First-principles data

[RPBE//rev-vdW-DF2] SiN(C(CH3)(NCH3))(CH3)* → Me-amd* + Si* on Ru(10-11), Me-amd: N,N'-dimethylacetamidinate: reaction barrier measured from the adsorbed reactant = 0.42 eV
[r²SCAN+rVV10//rev-vdW-DF2] reaction Ti(N(CH3)2)2Cl* + Al(CH3)2Cl2* → Ti(N(CH3)2)2(CH3)Cl* + Al(CH3)Cl2* on Al-terminated Al3Ti(110) (remark: the same calculation in rev-vdW-DF2 missed its lab check; only an estimate, as no saddle converged): activation energy relative to the separately adsorbed reactants = 1.32 eV